Computed values

ordered Hf0.5Zr0.5O2 (Pc), tantalum–nitrogen complex (Ta_Hf–N_O), polar orthorhombic, layer-by-layer Hf/Zr ordering on (001), defect charge +2, O site (nearest neighbors: 2 Hf at 2.04–2.13 Å, 1 Zr at 2.17 Å) by DFT-r2SCAN (remark: such values missed their lab check) -> initial-state shift in O 1s core-electron binding energy (ΔCEBE) from its perfect-crystal value, for a single atom 3.1 Å from the defect center 0.19 eV, initial-state contribution to the O 1s XPS binding-energy shift from the pristine crystal, averaged over 2 atoms 3.4 Å from the defect centre 0.27 eV, initial-state shift in O 1s core-electron binding energy (ΔCEBE) from its perfect-crystal value, for a single atom 3.5 Å from the defect center 0.24 eV, initial-state shift in O 1s core-electron binding energy (ΔCEBE) from its perfect-crystal value, for a single atom 3.6 Å from the defect center 0.41 eV, initial-state shift in O 1s core-electron binding energy (ΔCEBE) from its perfect-crystal value, for a single atom 3.7 Å from the defect center 0.42 eV, initial-state shift in O 1s core-electron binding energy (ΔCEBE) from its perfect-crystal value, for a single atom 4.2 Å from the defect center 0.45 eV
monoclinic ZrO2 (P21/c), Mg on Zr's site next to N on O's site, charge +3, on the O site with 3 Zr at 2.05 to 2.16 Å by DFT-r2SCAN (remark: such values missed their lab check) -> initial-state shift in O 1s core-electron binding energy (ΔCEBE) from its perfect-crystal value, for a single atom 3.0 Å from the defect center 0.75 eV, initial-state shift in O 1s core-electron binding energy (ΔCEBE) from its perfect-crystal value, for a single atom 3.2 Å from the defect center 0.84 eV, initial-state O 1s core-level binding-energy shift relative to the perfect crystal (single atom 3.8 Å from the defect center, lower value of the 2 inequivalent sites at that distance) 0.42 eV, O 1s BE shift vs. defect-free bulk in the initial-state approximation (single atom 3.8 Å from the defect centre, higher-valued of 2 environments at this distance) 0.95 eV, initial-state shift in O 1s core-electron binding energy (ΔCEBE) from its perfect-crystal value, for a single atom 3.9 Å from the defect center 0.51 eV, initial-state shift in O 1s core-electron binding energy (ΔCEBE) from its perfect-crystal value, for a single atom 4.0 Å from the defect center 0.63 eV
baddeleyite-type HfO2, sulfur–magnesium complex (S_O–Mg_Hf), charge state -2, at the O site coordinated by 3 Hf at 2.04–2.14 Å by DFT-r2SCAN (remark: such values missed their lab check) -> initial-state contribution to the O 1s XPS binding-energy shift from the pristine crystal, averaged over 2 atoms 2.3 Å from the defect centre -0.94 eV, initial-state shift in O 1s core-electron binding energy (ΔCEBE) from its perfect-crystal value, for a single atom 2.4 Å from the defect center -1.00 eV, initial-state shift in O 1s core-electron binding energy (ΔCEBE) from its perfect-crystal value, for a single atom 2.6 Å from the defect center -1.06 eV, initial-state shift in O 1s core-electron binding energy (ΔCEBE) from its perfect-crystal value, for a single atom 2.7 Å from the defect center -0.78 eV, initial-state shift in O 1s core-electron binding energy (ΔCEBE) from its perfect-crystal value, for a single atom 3.1 Å from the defect center -0.60 eV, initial-state shift in O 1s core-electron binding energy (ΔCEBE) from its perfect-crystal value, for a single atom 3.4 Å from the defect center -0.33 eV